Simulation summary

Q: What does r2SCAN+rVV10 give for TaCl$_4$ (tantalum(IV) chloride) [C2/m] (at 600 K)?
A: The median group speed of heat-carrying modes in the direction of poorest heat conduction is 1.0 km s⁻¹ and the median relaxation time of heat-carrying phonons along the lowest-κ direction is 4.3 ps.

Task: estimate the r2SCAN+rVV10 result for TiSb3S8 [R-3m] (at 300 K).
Answer: median group velocity of heat-carrying phonons along the direction of highest thermal conductivity 2.6 km s⁻¹ and median lifetime of heat-carrying phonons along the direction of highest thermal conductivity 22 ps

Task: estimate the r2SCAN meta-GGA result for K$_2$Sn$_2$Si$_2$O$_7$ [P$\bar{3}$m1] (at 300 K).
Answer: median group speed of heat-carrying modes in the direction of poorest heat conduction 2.1 km s⁻¹ and median relaxation time of heat-carrying phonons along the lowest-κ direction 8.5 ps

Q: What does r2SCAN meta-GGA give for MnRh$_2$Te$_2$Se$_2$ [C2/m] (at 600 K)?
A: The median group velocity of heat-carrying phonons along the direction of highest thermal conductivity is 1.7 km s⁻¹ and the median lifetime of heat-carrying phonons along the direction of highest thermal conductivity is 3.2 ps.

Task: estimate the r2SCAN+rVV10 result for SnGe$_2$As$_3$ [C2/m] (at 300 K).
Answer: median group speed of heat-carrying modes in the direction of poorest heat conduction 0.92 km s⁻¹ and median relaxation time of heat-carrying phonons along the lowest-κ direction 66 ps

Q: What does r2SCAN meta-GGA give for Sc$_4$OsCl$_4$ [C2/c] (at 600 K)?
A: The median group speed of heat-carrying modes in the direction of poorest heat conduction is 1.8 km s⁻¹ and the median relaxation time of heat-carrying phonons along the lowest-κ direction is 4.9 ps.

Q: What does r2SCAN+rVV10 give for Na$_8$UO$_6$ [R$\bar{3}$] (at 600 K)?
A: The median group speed of heat-carrying modes in the direction of poorest heat conduction is 2.0 km s⁻¹ and the median relaxation time of heat-carrying phonons along the lowest-κ direction is 24 ps.

Q: What does r2SCAN meta-GGA give for Ca$_3$BCNCl$_2$ [Pnma] (at 300 K)?
A: The median group speed of heat-carrying modes in the direction of poorest heat conduction is 2.3 km s⁻¹ and the median relaxation time of heat-carrying phonons along the lowest-κ direction is 4.8 ps.

Q: What does r2SCAN meta-GGA give for β1-ThK2F6 (T/K = 300)?
A: The median group velocity of heat-carrying phonons along the direction of highest thermal conductivity is 2.3 km s⁻¹ and the median lifetime of heat-carrying phonons along the direction of highest thermal conductivity is 2.2 ps.

Q: What does r2SCAN+rVV10 give for HfTeSe [C2/m] (at 300 K)?
A: The median group speed of heat-carrying modes in the direction of poorest heat conduction is 1.1 km s⁻¹ and the median relaxation time of heat-carrying phonons along the lowest-κ direction is 72 ps.

Q: What does r2SCAN meta-GGA give for Mg$_2$RhIrO$_8$ [Cmmm] (at 600 K)?
A: The median group speed of heat-carrying modes in the direction of poorest heat conduction is 2.4 km s⁻¹ and the median relaxation time of heat-carrying phonons along the lowest-κ direction is 7.0 ps.

Task: estimate the r2SCAN meta-GGA result for Dy$_2$S$_3$ (dysprosium sesquisulfide) [Pnma] (at 300 K).
Answer: median group speed of heat-carrying modes in the direction of poorest heat conduction 1.8 km s⁻¹ and median relaxation time of heat-carrying phonons along the lowest-κ direction 12 ps

Task: estimate the r2SCAN+rVV10 result for NiPSe$_3$ (nickel phosphorus triselenide) [C2/m] (at 300 K).
Answer: median group speed of heat-carrying modes in the direction of poorest heat conduction 1.5 km s⁻¹ and median relaxation time of heat-carrying phonons along the lowest-κ direction 57 ps

Q: What does r2SCAN+rVV10 give for BaGa$_2$Te$_2$S$_2$ [Cccm] (at 600 K)?
A: The median group velocity of heat-carrying phonons along the direction of highest thermal conductivity is 1.4 km s⁻¹ and the median lifetime of heat-carrying phonons along the direction of highest thermal conductivity is 3.2 ps.

Q: What does r2SCAN+rVV10 give for ZrSe2S [P21/m] (at 300 K)?
A: The median group velocity of heat-carrying phonons along the direction of highest thermal conductivity is 2.1 km s⁻¹ and the median lifetime of heat-carrying phonons along the direction of highest thermal conductivity is 5.6 ps.

Task: estimate the r2SCAN+rVV10 result for GaAl$_2$Te$_3$ [C2/m] (at 300 K).
Answer: median group velocity of heat-carrying phonons along the direction of highest thermal conductivity 1.5 km s⁻¹ and median lifetime of heat-carrying phonons along the direction of highest thermal conductivity 28 ps

Q: What does r2SCAN+rVV10 give for BaErCuSe3 [Cmcm] (at 600 K)?
A: The median group speed of heat-carrying modes in the direction of poorest heat conduction is 1.5 km s⁻¹ and the median relaxation time of heat-carrying phonons along the lowest-κ direction is 9.4 ps.

Q: What does r2SCAN meta-GGA give for PbO$_2$ (plumbic oxide) [C2/m] (at 300 K)?
A: The median group velocity of heat-carrying phonons along the direction of highest thermal conductivity is 2.0 km s⁻¹ and the median lifetime of heat-carrying phonons along the direction of highest thermal conductivity is 15 ps.

Task: estimate the r2SCAN+rVV10 result for Ba5In4Te4S7 [Imm2] (at 300 K).
Answer: median group velocity of heat-carrying phonons along the direction of highest thermal conductivity 1.1 km s⁻¹ and median lifetime of heat-carrying phonons along the direction of highest thermal conductivity 11 ps

Task: estimate the r2SCAN meta-GGA result for BaPdTeO6 [P312] (at 600 K).
Answer: median group speed of heat-carrying modes in the direction of poorest heat conduction 1.7 km s⁻¹ and median relaxation time of heat-carrying phonons along the lowest-κ direction 7.3 ps

Q: What does r2SCAN meta-GGA give for TeO$_3$ (tellurium(VI) oxide) [P6$_3$22] (at 600 K)?
A: The median group velocity of heat-carrying phonons along the direction of highest thermal conductivity is 3.3 km s⁻¹ and the median lifetime of heat-carrying phonons along the direction of highest thermal conductivity is 7.3 ps.

Q: What does r2SCAN+rVV10 give for Bi2Se3 [P21/m] (at 300 K)?
A: The median group velocity of heat-carrying phonons along the direction of highest thermal conductivity is 1.2 km s⁻¹ and the median lifetime of heat-carrying phonons along the direction of highest thermal conductivity is 18 ps.

Task: estimate the r2SCAN+U+rVV10 result for Mn3PdO8 [R-3m] (at 600 K).
Answer: median group speed of heat-carrying modes in the direction of poorest heat conduction 1.5 km s⁻¹ and median relaxation time of heat-carrying phonons along the lowest-κ direction 19 ps

Task: estimate the r2SCAN meta-GGA result for W$_2$N (ditungsten nitride) [P6$_3$/mmc] (at 600 K).
Answer: median group velocity of heat-carrying phonons along the direction of highest thermal conductivity 1.7 km s⁻¹ and median lifetime of heat-carrying phonons along the direction of highest thermal conductivity 23 ps

Q: What does r2SCAN+U give for norrishite (K$_{0.5}$Li$_{0.5}$MnSi$_2$O$_6$) (at 600 K)?
A: The median group velocity of heat-carrying phonons along the direction of highest thermal conductivity is 3.4 km s⁻¹ and the median lifetime of heat-carrying phonons along the direction of highest thermal conductivity is 0.55 ps.

Q: What does r2SCAN+rVV10 give for Pt$_2$SnO$_6$ [C2/m] (at 600 K)?
A: The median group velocity of heat-carrying phonons along the direction of highest thermal conductivity is 3.4 km s⁻¹ and the median lifetime of heat-carrying phonons along the direction of highest thermal conductivity is 9.3 ps.

Q: What does r2SCAN meta-GGA give for KGa(SeO$_3$)$_2$ [Pnma] (at 300 K)?
A: The median group speed of heat-carrying modes in the direction of poorest heat conduction is 1.6 km s⁻¹ and the median relaxation time of heat-carrying phonons along the lowest-κ direction is 9.0 ps.

Q: What does r2SCAN+U give for MnGaAlO$_4$ [Cmcm] (at 600 K)?
A: The median group speed of heat-carrying modes in the direction of poorest heat conduction is 2.5 km s⁻¹ and the median relaxation time of heat-carrying phonons along the lowest-κ direction is 5.3 ps.

Q: What does r2SCAN meta-GGA give for HoAsSe [Pnma] (at 600 K)?
A: The median group speed of heat-carrying modes in the direction of poorest heat conduction is 1.6 km s⁻¹ and the median relaxation time of heat-carrying phonons along the lowest-κ direction is 5.9 ps.

Task: estimate the r2SCAN meta-GGA result for AcOBr (actinium oxybromide) [P4/nmm] (at 600 K).
Answer: median group velocity of heat-carrying phonons along the direction of highest thermal conductivity 1.6 km s⁻¹ and median lifetime of heat-carrying phonons along the direction of highest thermal conductivity 4.9 ps

Task: estimate the r2SCAN meta-GGA result for Ba$_2$RhO$_3$F [P4/nmm] (at 300 K).
Answer: median group velocity of heat-carrying phonons along the direction of highest thermal conductivity 2.0 km s⁻¹ and median lifetime of heat-carrying phonons along the direction of highest thermal conductivity 5.5 ps

Q: What does r2SCAN+rVV10 give for Cs$_4$Ga$_2$Se$_5$ [P$\bar{1}$] (at 300 K)?
A: The median group speed of heat-carrying modes in the direction of poorest heat conduction is 0.76 km s⁻¹ and the median relaxation time of heat-carrying phonons along the lowest-κ direction is 7.7 ps.